| Formula | Symmetry | System | Functional | Remark | Result |
|---|---|---|---|---|---|
| diamond cubic silicon | Fd-3m | O–Zn complex (O_i–Zn_Si), net spin 1 μB at charge -1 and 0 μB at charge -2 | HSE06 + one-dimensional multiphonon theory | the pair isn't bound at some charges; one vibration describes it poorly; such values missed their lab check badly, and real capture can be far faster | direct nonradiative multiphonon electron capture cross section at T = 300 K, initial charge state -1 1.1e-16 cm²; direct nonradiative multiphonon electron capture cross section at T = 150 K, initial charge state -1 8.1e-18 cm²; direct nonradiative multiphonon electron capture cross section at T = 450 K, initial charge state -1 2.7e-16 cm²; electron capture coefficient Cn at 300 K by direct multiphonon capture, initial charge state -1 2.3e-09 cm³/s; local Arrhenius activation energy of the electron-capture cross-section σn at about 300 K, trap charge -1 before capture 0.07 eV |
| P on Si's site with added H near the interface of nitrided SiO2 on the polar faces of 4H-SiC | - | 0.7 Å into the 4H-SiC from interface 1, the Si face, (0001), of 4H-SiC against nitrided SiO2 | r2SCAN meta-GGA | one site in one model; this method missed its lab check | Si–H separation at charge state 0 1.478 Å; ωe of the Si-H stretch, charge state 0 2238 1/cm; anharmonic Si–H stretching frequency, charge state 0 2171 1/cm; harmonic ν̃(Si–D) for defect charge 0 1611 1/cm; anharmonic Si–D stretching-mode wavenumber (q = 0) 1576 1/cm |
| initially bare α-Al2O3(1-102), after replacing 6.6 O per nm² by 2 Br each | - | 1.22 nm² cell | r2SCAN+rVV10 | a rebuilt layer, which a real surface needn't reach; from a provisional projection | average ICOHP per intact Al–O backbond prior to modification, for raised surface Al coordinated to 3 added Br -4.35 eV; average ICOHP of the intact Al–O back bonds after modification for a lifted surface Al atom bonded to 3 added Br -5.06 eV |
| amorphous In-Ga-O with In:Ga = 2:1 | - | O atom (bonded to 2 In and 1 Ga; 3.91 Å from the defect) at interstitial H (charge +1; as a hydroxyl; nearest metals Ga at 2.4 Å, Ga at 2.4 Å, Ga at 2.4 Å, In at 2.8 Å and In at 2.9 Å) | r2SCAN meta-GGA | not checked against measurements; a learned potential made the glass; without the cell's charged background, about 0.2 eV higher per unit of positive charge; with the core hole its sign may differ | O 1s XPS binding energy shift (initial-state approximation) referenced to the mean of all O sites in the defect-free film -0.28 eV; defect-induced initial-state shift in the O 1s binding energy of the same atom 0.28 eV |
| bare Al(111) surface | - | reaction BH3 → BH2* + H* (dissociative adsorption), 1.10 nm² cell | transition-state theory on rev-vdW-DF2//r2SCAN+rVV10 | r2SCAN+rVV10 missed its lab check on barriers | log10 k (s⁻¹) for barrier crossing from the adsorbed state, 100 °C -1.1; log10 k (s⁻¹) for barrier crossing from the adsorbed state, 200 °C 2.0; log10 k (s⁻¹) for barrier crossing from the adsorbed state, 300 °C 4.0; log10 k (s⁻¹) for barrier crossing from the adsorbed state, 400 °C 5.4 |
| bare Ni(111) | - | C atom (in C6H5CoO; bonded to O and Co, and to 3 Ni of the surface) of the adsorbed product of the step CoCp(CO)2 → Co(C5H5)(CO)* + CO*, coverage 1.20 per nm² | r2SCAN+rVV10 | the product may have lower forms | d(C–O) 1.23 Å; d(C–Co) 1.79 Å; shortest C–Ni bond length to the surface 1.98 Å; longest adsorbate–surface C–Ni bond 2.17 Å; height relative to the topmost heavy atom of the surface before adsorption 1.5 Å |
| rutile titanium dioxide | - | Os-on-Ti substitution (Os_Ti), charge +3, spin 1/2, about D2h symmetry, nucleus: Ti with 6 O at 1.91 to 2.09 Å, 3.64 Å from the atom with the most spin, mean of 4 alike | HSE06 hybrid DFT | hardly checked against measurements for such a metal | ⁴⁷Ti Fermi contact term a_iso -2.82 MHz; dipolar hyperfine constant T for ⁴⁷Ti (A∥ = a_iso + 2T) -0.40 MHz |
| CaF2(111) slab | - | ligand transfer F* + TiCl4 → Cl* + TiFCl3, which hands Cl to a top Ca atom (originally bonded to 7 F), 1.52 nm² cell | rev-vdW-DF2//r2SCAN+rVV10 | not checked against measurements | E(most strongly bound state found) − E(separated reactants) -1.26 eV; ΔE (most strongly bound state found → separated products) 0.95 eV |
| adsorbed MoO2Cl2 on a bare monoclinic ZrO2 (001) surface | - | coverage 0.93 per nm², intact | r2SCAN+rVV10 | partly dissociated, with a bond stretched by over 18%; the surface is metastable, as it has a lower form; at best metastable, as a reacted form is lower in r2SCAN+rVV10; a bond of the surface opens | total Bader charge summed over the adsorbate atoms, net of nuclear charge -0.42 e; adsorption-induced change in vacuum level, ΔE_vac 0.81 eV |
| amorphous In-Zn-O with In:Zn = 2:1 | - | Zn atom (neighbours O at 1.88, 1.91 and 2.01 Å; H at 1.93 Å; nearest metal In at 3.14 Å; 1.93 Å from the defect) at an O vacancy holding one H (charge +1; as H on metal; the missing O was bonded to 3 In and 1 Zn; nearest metals Zn at 2.0 Å, In at 2.1 Å, In at 2.2 Å, In at 2.8 Å and In at 3.5 Å) | HSE06 ΔSCF on r2SCAN geometries | not checked against measurements; a learned potential made the glass; without the cell's charged background, about 0.2 eV higher per unit of positive charge | Zn 2p BE shift vs. mean Zn BE of the defect-free film 0.38 eV |
| cobalt (Co) | P63/mmc | cleavage along a (0001) plane doped with Hf at Co sites, 4.78 Hf per nm² or 1 per 4 primitive cells of the plane, neutral cell, cut between atomic planes 1.98 Å apart | DFT (PBEsol) | this method missed its lab check | relaxed ΔW_sep per Hf atom (bulk-to-surface E_seg, negative if embrittling) -0.87 eV; relative shift of the relaxed separation work from the pure-crystal value -13.2 % |
| hafnium–ligand bond scission Hf(N(CH3)2)(NH2)* → Hf(NH2)* + N(CH3)2* on Hf/N-terminated HfN(100) | - | - | optB88-vdW//rev-vdW-DF2 | this method puts whole depositions too far uphill | reaction energy with each species adsorbed separately 1.26 eV |
| Zr adatom on free-standing N-doped monovacancy graphene, with the 3 atoms around the C vacancy replaced by N | - | - | r2SCAN+rVV10 | not checked against measurements; leaving the opening costs more | permeation barrier across the sheet, referenced to the lowest-energy site 2.03 eV |
| a shorted capacitor of wurtzite Zn0.67Mg0.33O (0001) between V-ended VN(111) electrodes | - | 8 cation planes thick, ordered alloy with zigzag chains of the rarer cation, rock-salt VN strained to fit the film, single domain | RPBE on r2SCAN+rVV10 geometries | the same calculation in HSE06 missed its lab check; an electrode reconstructed; an interface reacted; carriers spilled into the film in r2SCAN+rVV10, so barriers and fields reflect a pinned band edge, not the interface | Φn (P pointing away from the interface) -1.18 eV; electron barrier height for polarization directed toward the interface 0.32 eV; hole Schottky barrier height with polarization pointing away from the interface 2.98 eV; hole Schottky barrier height with polarization pointing toward the interface 1.48 eV |
| lithium tantalate (LiTaO3) | R3c | LiNbO3-type structure, in tension along [10-11], other stresses relaxed | DFT (PBEsol) | past the first instability in r2SCAN | σ_true at 10% tensile strain 12.2 GPa |
| gaseous HfCl3 | - | name: hafnium trichloride | binary-encounter-Bethe (BEB) theory on G0W0 levels//ωB97X-D3(BJ) | not checked against measurements | total electron impact ionisation cross-section at 70 eV 14.5 Å²; total electron impact ionisation cross-section at 100 eV 13.8 Å²; total electron impact ionisation cross-section at 200 eV 10.6 Å²; total electron impact ionisation cross-section at 500 eV 6.08 Å²; total electron impact ionisation cross-section at 1000 eV 3.64 Å² |
| lone lead atom on a free-standing one-layer h-BN membrane with a 21.8° pentagon/heptagon tilt grain boundary of the N-N bonded type | - | at the transition state for passing through | r2SCAN+rVV10 | - | height above the mid-plane of the sheet 0.16 Å; Pb Bader charge 1.24 e; Hirshfeld atomic spin moment, Pb 0.00 Bohr magnetons; total magnetisation 0.0 Bohr magnetons; nearest-neighbour Pb–N distance 2.08 Å; nearest-neighbour Pb–B distance 2.15 Å |
| Sn at the Σ3 (112)[1-10] symmetric tilt grain boundary in fcc Ir | - | substituting for Ir, 5.52 solute atoms per nm² | r2SCAN meta-GGA | - | d_min(Sn-Ir) 2.68 Å; minimum Sn–Sn separation 2.72 Å; Bader charge of the Sn solute 0.93 e; increase in normal expansion over the pure, solute-free grain boundary 0.24 Å |
| ruthenium (Ru) | P63/mmc | C_i–P_Ru defect pair, 96-site supercell, 1.74 Å apart, sharing no host neighbours, C beside 4 Ru | RPBE on rescaled r2SCAN geometries | not checked against measurements; the interaction reaches far, so further shells and periodic images may matter | binding energy (positive for attraction) 0.321 eV |
| a-Ga2O3 | - | O atom (bonded to 3 Ga; 2.40 Å from the defect) at an O vacancy (charge 0; the missing O was bonded to 4 Ga; nearest metals Ga at 1.2 Å, Ga at 1.7 Å, Ga at 2.2 Å, Ga at 2.5 Å and Ga at 3.5 Å) | r2SCAN meta-GGA | such values missed their lab check; a learned potential made the glass | C_Q(¹⁷O) 6.87 MHz; ηQ 0.40 |
| Ge on Ga's site with added H near the interface of amorphous HfO2 on amorphous InGaZnO4 | - | 2.9 Å into the amorphous InGaZnO4 from interface 1 | r2SCAN meta-GGA | one site in one model; not checked against measurements | H dissociation energy to interstitial H 5.8 Å into a-InGaZnO4, EF at the VBM of a-InGaZnO4 -0.51 eV; energy to release H to an interstitial site 5.8 Å into amorphous InGaZnO4, Fermi level at mid-gap of amorphous InGaZnO4 -0.51 eV; binding energy of H relative to interstitial H at 5.8 Å into the amorphous InGaZnO4, positive for bound, EF at the a-InGaZnO4 CBM -0.51 eV |
| GaN(0001), with three Cl for every four top Ga atoms | - | reaction Ga(HCOO)* + Cl* + HCOOH(g) → Ga(HCOO)2* + HCl(g) at a top Ga atom (originally bonded to 3 N and 2 Cl), 1.05 nm² cell | RPBE//r2SCAN+rVV10 | not checked against measurements; a state may be metastable; the polar slab has an unscreened field | energy of reaction for ligand uptake 2.45 eV |
| monoclinic HfO2(001) on amorphous SiO2 | - | Hf atom (bonded to 6 O at 1.91 to 2.20 Å; 6.0 Å from the defect's centre; 1.7 Å into the monoclinic HfO2 from the interface) at interstitial H (charge -1; 4.2 Å into the monoclinic HfO2 from the interface) in a stack | r2SCAN ΔSCF on HSE06 geometries | atoms' shifts narrowly missed their lab check; one small model of the interface; the frozen core made Hf's shifts 21% too large in test molecules | Hf 4f core-level shift (CLS) referenced to the mean binding energy within the m-HfO2 in the absence of the defect -0.47 eV |
| θ-CuAl2(101), Al/Cu-terminated, covered by an atomic N adlayer | - | 1.41 nm² cell | RPBE//rev-vdW-DF2 | not checked against measurements; the surface itself rearranges; at best metastable in rev-vdW-DF2; lies above a mixture of thinner and denser layers in rev-vdW-DF2 | E_f per adsorbate at 2.1 nm⁻² (average, referenced to N2(g)) -0.53 eV |
| slab of orthorhombic Hf0.5Zr0.5O2 between the (001) faces of two tungsten electrodes | - | O atom (bonded to 2 W at 2.05 to 2.18 Å and 2 Hf at 2.14 to 2.21 Å; 3.9 Å from the defect's centre; 1.6 Å into the orthorhombic Hf0.5Zr0.5O2 from the electrode's outer plane that the polarization points towards) at F on O's site (2.1 Å into the orthorhombic Hf0.5Zr0.5O2 from the electrode's outer plane that the polarization points towards) in a stack | PBEsol ΔSCF on r2SCAN geometries | atoms' shifts narrowly missed their lab check; one small model of the interface | O 1s BE shift vs. the same atom without the defect 0.08 eV; initial-state contribution to the O 1s core-level shift relative to the same atom without the defect 0.05 eV; final-state (screening) contribution to the O 1s binding energy shift relative to the same atom in the defect-free structure 0.03 eV |
| the reaction Ti(N(CH3)2)2Cl2* + H* → Ti(N(CH3)2)Cl2* + HN(CH3)2* on Si/Ti-terminated C54-TiSi2(131) (axes a < b < c) | - | - | RPBE//rev-vdW-DF2 | - | activation energy Ea (reference: reactants adsorbed separately) 1.08 eV |
| AlSb:O (F-43m, N_O = 5.4×10²⁰ cm⁻³, 3.12% of Sb sites) | - | periodic array of neutral dopants, at the undoped r2SCAN+rVV10 lattice, site symmetry 3m, no spin-orbit coupling | LAK on r2SCAN geometries | not checked against measurements | computed mean energy of the lowest majority-channel dopant-induced gap band relative to the valence-band maximum 0.34 eV; computed E_min(IB, majority spin) − E_VBM for the lowest in-gap impurity band 0.16 eV; computed E_top − E_VBM of the lowest majority-spin in-gap impurity band 0.39 eV; occupancy f of the lowest majority-spin impurity band (IB) in the gap 100 %; O site-projected fraction of the lowest majority-channel impurity band in the gap 6 %; fraction on the neighbours of O of the lowest majority-spin impurity band in the gap 27 % |
| interstitial H near SiO2-covered polar faces of Al0.25Ga0.75N | - | 3.4 Å into the Al0.25Ga0.75N from interface 1, the metal face, (0001), of Al0.25Ga0.75N against SiO2, bonded to 1 N at charge +1, bonded to 2 Al + 1 Ga at charge -1, Fermi level at the VBM of Al0.25Ga0.75N, against H2 molecules | HISS | one site in one model; the H stays a proton, with its electrons on the stack's own atoms; not checked against measurements | ΔEf, charge state 0 2.61 eV |
| beta-silicon nitride | - | Hf–C complex (Hf_Si–C_Si), charge -1, spin 1/2, about Cs symmetry, nucleus: Si with 4 N at 1.73 to 1.74 Å, 2.65 Å from the atom with the most spin, mean of 2 alike | HSE06 hybrid DFT | - | ∫(ρ↑ − ρ↓) dV over the atom's Voronoi cell 0.015 electrons; PAW-sphere s spin population of the atom 0.003 electrons; local p-channel spin population (PAW-sphere projection) 0.004 electrons; Nd↑ − Nd↓ in the atom's PAW sphere 0.003 electrons |
| amorphous oxide with a metal composition of In:Ga:Zn = 2:3:1 | - | metal with a share of the trapped electrons at an O vacancy (charge 0) | HSE06 on r2SCAN geometries | such values missed their lab check, which had only other elements; a learned potential made the glass; some sites may ionize in a larger cell; some sites include a lasting rearrangement of the glass | mean abs(C_Q) of ¹¹⁵In over 26 sites where the atom is In 264 MHz; ¹¹⁵In quadrupole coupling e²qQ/h (C_Q), smallest magnitude among 26 sites occupied by In 100 MHz; largest ¹¹⁵In NMR quadrupolar coupling magnitude C_Q among 26 sites where the atom in question is indium 444 MHz; ¹¹⁵In C_Q magnitude std. dev. (1σ, 26 In sites) 87 MHz; mean magnitude of the ¹¹⁵In quadrupolar coupling constant C_Q over the 8 sites coordinated by 3 O 318 MHz; mean magnitude of the ¹¹⁵In quadrupolar coupling constant C_Q over the 13 sites coordinated by 4 O 247 MHz |
| single adsorbed iridium atom on (111)-oriented silver strained 1.5% in biaxial tension | - | - | r2SCAN+rVV10 | functionals disagree on its spin | nearest-neighbor Ag distance at the lowest-energy site 2.62 Å; Δz from the clean surface's topmost atom, at the most stable binding site 1.89 Å; Bader charge q in the most favorable site -0.25 e; adatom local spin magnetic moment, magnitude, by Hirshfeld analysis at the energetically most favourable site 1.68 Bohr magnetons; E_hcp − E_fcc 0.009 eV |
| amorphous InGaZnO4 of low density (4.75 g/cm³) | - | Zn atom (bonded to 3 O; 2.43 Å from the defect) at two interstitial H from a split H2 (charge 0; as one H on metal and a hydroxyl; the metals nearest to either H are In at 1.7 Å, Zn at 2.4 Å, Zn at 2.4 Å, In at 2.8 Å and Zn at 3.4 Å) | LAK on r2SCAN geometries | such values missed their lab check; a learned potential made the glass; the structure isn't a minimum in HSE06 | ⁶⁷Zn C_Q -50.2 MHz |